Simulation summary

Fe₄NiAl₃ [Cmmm] / HISS / net spin moment: 1.34 μ_B/atom
TiWCu, (100)-oriented film, about 8 Å thick, orientation given in the ordered crystal's axes, with silver in place of the outermost copper / HSE06 / net spin moment: 0.13 μ_B/atom
EuPdP [P6₃/mmc] / PBEsol / net spin moment: 2.18 μ_B/atom
U₂Ir₂Sn [P4/mbm] / HISS / net spin moment: 0.87 μ_B/atom
MgFeF₄ [C2/c], (001) surface, 7.1 Å thick film / r2SCAN / net spin moment: 0.67 μ_B/atom
MoMn₂Ga [P4/mmm] / WC (remark: doubtful) / net spin moment: 0.96 μ_B/atom
MnCu₃Te₄ [P4̄3m] / LDA / net spin moment: 0.26 μ_B/atom
IrCo₄ [I4/mmm], (001) surface, 8.5 Å thick film / PBEsol / net spin moment: 1.34 μ_B/atom
TiMn2Al [Fm-3m] / LDA (remark: doubtful) / net spin moment: 0.76 μ_B/atom
Mn₄FePtNi₄ [P4mm], (110) surface, 8.2 Å thick film / HSE06 / net spin moment: 2.32 μ_B/atom
triuranium octaoxide [P6̄2m], (101̄0) surface, 11.7 Å thick film / LDA+U / net spin moment: 0.18 μ_B/atom
NbCrTe5 [P21/m], (100) surface, 8.8 Å film / LDA / net spin moment: 0.24 μ_B/atom
HfFe2Al [Immm] / PBEsol / net spin moment: 0.22 μ_B/atom
TaFeGe [P6₃mc], (112̄0) surface, 4.1 Å thick film / PBEsol / net spin moment: 0.26 μ_B/atom
ZrMn₆AlInSn₄ [P6̄m2] / PBEsol / net spin moment: 0.97 μ_B/atom
CaCo2Si2N [I4/mmm], (100) surface, 3.7 Å film / r2SCAN / net spin moment: 0.34 μ_B/atom